We ran DD-PBE0 on HSE06 geometries on the Zr_Hf-Cuᵢ associate in monoclinic HfO₂ (charge +2, spin 1/2, about C1 symmetry, nucleus: Cu with 4 O at 1.90 to 1.91 Å and 2 Hf at 2.55 Å, part of the defect and with the most spin) and found that its net unpaired spin inside the atomic Voronoi polyhedron is 0.624 electrons.